Computed values

[r2SCAN] In2O3 [Pbca], Sn substituting for In (site 1 of 2), 1 in 16: calculated widest DOS gap near the Fermi level EF = 1.113 eV, calculated electronic gap between occupied and empty levels = 0.000 eV; vs expt.: undoped In2O3 (bixbyite, Ia-3): band gap = 2.7 eV (indirect, from optical absorption, approximate)
[LDA] Bi2BrI5 [Cm], neutral Br-on-I antisite (site 1 of 3), 24-atom cell: calculated widest DOS gap near the Fermi level EF = 1.978 eV, calculated electronic gap between occupied and empty levels = 1.978 eV